First-principles data

lanthanum gadolinium oxide LaGdO2 in R-3m, #166 / r²SCAN / ωp 3.37 eV / RMS Fermi velocity 5.09 ×10⁵ m/s / ρ·λ 23.5 ×10⁻¹⁶ Ω m² / ωp,min 2.29 eV / Drude plasma energy (maximum over directions) 3.79 eV / resistivity × MFP along the best axis 19.0 ×10⁻¹⁶ Ω m²